## amorphous In-Ga-Zn-O (In:Ga:Zn = 1:4:1), O atom (neighbours Ga at 1.88 Å (which has 4 O), Ga at 1.96 Å (5 O), Ga at 2.02 Å (5 O); 2.61 Å from the defect) at an O vacancy (charge +2; the missing O was bonded to 1 In and 2 Ga; nearest metals In at 1.8 Å, Ga at 2.2 Å, Ga at 2.5 Å, In at 3.2 Å and Ga at 3.5 Å)
HSE06 ΔSCF on r²SCAN geometries results
remark: not checked against measurements; a learned potential made the glass; includes a lasting rearrangement of the glass; without the cell's charged background, about 0.2 eV higher per unit of positive charge
O 1s core-level shift (CLS) from the mean O binding energy in the pristine film: 0.08 eV

## SiO$_{2}$/GaN(1-100), O atom (bonded to 1 Si at 1.60 Å and 1 Ga at 1.84 Å with an angle of 124°; 3.5 Å from the defect's centre; 0.7 Å into the amorphous SiO2 from the interface) at an N vacancy with added 2 H (charge 0; spin moment 1 μB; 0.3 Å into the amorphous SiO2 from the interface) in a stack
HSE06 ΔSCF results
remark: atoms' shifts narrowly missed their lab check; one small model of the interface; the mean of any spin-split line; atoms move off their sites; a lower structure may be missing
ΔBE (O 1s, same atom, with defect minus without): -0.04 eV

## amorphous ZrO2 on amorphous Al2O3, O atom (bonded to 4 Zr at 2.08 to 2.40 Å; 2.6 Å from the defect's centre; 6.0 Å into the amorphous ZrO2 from the interface) at an O vacancy (charge +2; 5.7 Å into the amorphous ZrO2 from the interface) in a stack
r²SCAN ΔSCF on HSE06 geometries results
remark: atoms' shifts narrowly missed their lab check; one small model of the interface; includes a wider rearrangement of the stack
ΔBE (O 1s, same atom, with defect minus without): -0.14 eV

## amorphous Ga-Zn oxide (Ga:Zn = 1:1), O atom (neighbours Ga at 1.84 Å (which has 4 O), Ga at 1.90 Å (4 O), Ga at 1.91 Å (4 O); 2.87 Å from the defect) at an O vacancy holding one H (charge +1; as H on metal; the missing O was bonded to 1 Ga and 2 Zn; nearest metals Zn at 1.6 Å, Zn at 1.9 Å, Ga at 2.8 Å, Ga at 3.2 Å and Ga at 3.4 Å)
r²SCAN ΔSCF results
remark: not checked against measurements; a learned potential made the glass; includes a lasting rearrangement of the glass; without the cell's charged background, about 0.2 eV higher per unit of positive charge
O 1s core-level shift (CLS) from the mean O binding energy in the pristine film: 0.61 eV

## fluorinated monoclinic HfO2(001), with 7.6 bridging F per nm², O atom (in C2H5O; bonded to C, and to Hf of the surface) of reacted Si(OEt)4 (split into C6H15O3Si (on Hf and O) and C2H5O (on Hf)), coverage 0.95 per nm²
HSE06 ΔSCF on r²SCAN+rVV10 geometries results
remark: not checked against measurements; one of several forms of this termination; the surface is metastable, as it has a lower form; other products may be lower
O 1s core-level shift relative to O bonded to C and Si in gas-phase TEOS: -1.13 eV

## Hf$_{0.5}$Zr$_{0.5}$O$_{2}$ on SiO$_{2}$ (both amorphous), O atom (bonded to 2 Zr at 2.02 to 2.06 Å and 1 Hf at 2.20 Å; 2.0 Å from the defect's centre; 3.5 Å into the amorphous Hf0.5Zr0.5O2 from the interface) at an O vacancy (charge 0; 2.7 Å into the amorphous Hf0.5Zr0.5O2 from the interface) in a stack
HSE06 ΔSCF results
remark: atoms' shifts narrowly missed their lab check; one small model of the interface
O 1s chemical shift from the average binding energy in the bulk-like region of the amorphous Hf$_{0.5}$Zr$_{0.5}$O$_{2}$ in the absence of the defect: 0.16 eV

## amorphous In-Ga oxide (In:Ga = 1:5), O atom (neighbours Ga at 1.87 Å (which has 4 O), Ga at 1.90 Å (4 O), Ga at 2.03 Å (4 O); 2.38 Å from the defect) at an O vacancy (charge 0; the missing O was bonded to 1 In and 2 Ga; nearest metals Ga at 1.4 Å, In at 1.7 Å, Ga at 2.6 Å, Ga at 3.5 Å and Ga at 3.5 Å)
LAK ΔSCF on r²SCAN geometries results
remark: not checked against measurements; a learned potential made the glass; includes a lasting rearrangement of the glass
O 1s core-level shift (CLS) from the mean O binding energy in the pristine film: -0.15 eV

## amorphous In-Ga-Zn oxide (In:Ga:Zn = 4:1:1), O atom (neighbours In at 2.17 Å (which has 6 O), In at 2.19 Å (6 O), In at 2.35 Å (6 O), In at 2.40 Å (5 O); 3.86 Å from the defect) at an O vacancy (charge 0; the missing O was bonded to 4 In; nearest metals In at 1.8 Å, In at 2.0 Å, In at 2.4 Å, In at 2.7 Å and In at 3.6 Å)
HSE06 ΔSCF on r²SCAN geometries results
remark: not checked against measurements; a learned potential made the glass; it may ionize in a larger cell
O 1s core-level shift (CLS) from the mean O binding energy in the pristine film: -0.43 eV

## symmetrically dimerized bare diamond(100)(2×1) surface, O atom (bonded to Mo, and to C of the surface) of intact adsorbed MoO2Cl2, surface coverage 0.99 nm⁻²
HSE06 ΔSCF on r²SCAN+rVV10 geometries results
remark: not checked against measurements; partly dissociated, with a bond stretched by over 18%
ΔBE(O 1s) vs. O bonded to Mo in MoO$_{2}$Cl$_{2}$(g): -1.47 eV

## α-cristobalite SiO$_{2}$(101) slab with single (Q3) silanols at a coverage of 4.9 nm⁻², O atom (in C4H11O2Si; bonded to C and Si; accepting an H bond from O; one of 2 alike) of the adsorbed product of the step O-Si(OEt)3* → O-SiH(OEt)2* + MeCH=O (earlier: Si(OEt)4 binds at O-H and loses OEt as EtOH), surface coverage 0.61 nm⁻²
HSE06 ΔSCF on r²SCAN+rVV10 geometries results
remark: not checked against measurements; the product may have lower forms
O 1s core-level shift relative to O bonded to C and Si in gas-phase TEOS: 0.72 eV

## fluorinated anatase TiO2(101), with 5.2 terminal F and 5.2 bridging F per nm², O atom (bonded to H and C, and to Ti of the surface; donating an H bond to F) of intact adsorbed iPrOH, coverage 0.86 per nm²
HSE06 ΔSCF on r²SCAN+rVV10 geometries results
remark: not checked against measurements
ΔE$_{B}$(O 1s) relative to O bonded to H and C in the free 2-propanol molecule: 1.06 eV

## a-In-Zn-O (cation ratio In:Zn = 2:1), O atom (of a hydroxyl; neighbours In at 2.19 Å (which has 5 O), In at 2.28 Å (6 O), In at 2.32 Å (5 O); H at 0.978 Å; 0.98 Å from the defect) at interstitial H (charge -1; as a hydroxyl; nearest metals In at 2.4 Å, In at 2.7 Å, In at 2.7 Å, In at 3.3 Å and In at 3.4 Å)
LAK ΔSCF on r²SCAN geometries results
remark: a learned potential made the glass; it may ionize in a larger cell; metals trap two of the electrons, and in HSE06 such forms are almost never as stable as charge +1; without the cell's charged background, about 0.2 eV higher per unit of positive charge
O 1s core-level shift (CLS) from the mean O binding energy in the pristine film: 1.81 eV